Formula, Space group, System, Functional, Remark, Result, measured
NaGaTe2, I-42d, -, AM05, -, highest Γ-point phonon frequency of the simulation cell 204.4 1/cm, -
Ba4SiP, P4/mmm, -, HSE06 hybrid DFT, -, enthalpy of formation -0.7 eV atom⁻¹, -
Nb2InB2, Cmmm, -, r²SCAN+SOC, -, enthalpy of formation -0.5 eV atom⁻¹, -
rock-salt SnTe, Fm-3m, -0.75% uniaxial strain along [001], DFT (PBEsol), -, calculated density 6.641 g cm⁻³; average nearest-neighbor distance ⟨d_NN⟩ 3.119 Å; min. Te–1NN distance 3.119 Å; distance from tellurium to the furthest atom in its first coordination sphere 3.142 Å; strain averaged over the two transverse directions 0.002 %, unstrained SnTe (Fm-3m): density 6.48 g/cm³
Mn2FePd, Pmm2, at 4 GPa, r²SCAN+rVV10, "doubtful: the cells may be in different spin or electronic states, so their differences needn't come from the stated change", atomic volume 14 Å3/atom, -
IrPtNiSi3, R3m, -, SG4, -, atomic volume 15 Å3/atom, -
Ti2CuAl3, Cmmm, on the lattice of Ti2PtAl3, r2SCAN meta-GGA, -, average DOS within approximately ±0.2 eV of the Fermi level 0.501 states/eV per atom; direction-averaged Drude plasma frequency 3.557 eV; directionally averaged resistivity–mean free path product 17.27 10⁻¹⁶ Ω m², -
zircon-type LuVO4, I4_1/amd, "+2% uniaxial strain along [110], other dimensions held", WC, -, computed band-gap energy 2.9 eV, unstrained LuVO4 (I41/amd): band gap 3.8 eV (single crystal)